First-principles data

| formula | symmetry | case | method | result |
|---|---|---|---|---|
| Ta2NbSi3C6 | P3m1 | - | HSE06 hybrid DFT | calculated band gap 0.00 eV |
| WRu3Si2 | P4/mmm | - | HSEsol | density of states within about 0.2 eV of the Fermi level 0.251 states/eV per atom |
| CdHe2HfF6 | Fm-3m | - | DFT (PBEsol) | volume 14.9 Å³ per atom |
| Cs2MgTiTe4 | I-42m | - | PET-OMat-S (machine-learned potential) | lowest optical phonon at the zone centre (negative if imaginary) 29.37 cm⁻¹ |
| FePt2Sb | I4/mmm | constrained to the FeRh2Sb lattice | HSE12s | calculated band gap 0.00 eV |
| RuRh2Pt | P4/mmm | - | DFT (PBEsol) | elastic constant C13 209.3 GPa; elastic constant C33 478.4 GPa; elastic constant C44 180.8 GPa; Drude plasma energy (mean over directions) 7.739 eV; Drude plasma energy (in the basal plane) 8.198 eV; Drude plasma energy (along c) 6.728 eV |
| MnNiGa | P63/mmc | - | r2SCAN meta-GGA | formation energy -0.38 eV per atom |
| TiRuGe | P-62m | - | HSE06 hybrid DFT | calculated band gap 0.00 eV |
| TaMoPt4 | Pmmm | - | HSE06 hybrid DFT | calculated band gap 0.00 eV |
| Cs2KBr3 | P-3m1 | - | HSE06 hybrid DFT | lattice constant a 5.022 Å; lattice constant c 12.40 Å; density 3.338 g/cm³; mean distance to the nearest neighbour 3.526 Å |
| Ba2Pd2SiGe5 | Amm2 | - | DFT (PBEsol) | bulk modulus 82 GPa |
| CaLa2AlO | P4/mmm | - | HSE06 hybrid DFT | bulk modulus 66 GPa |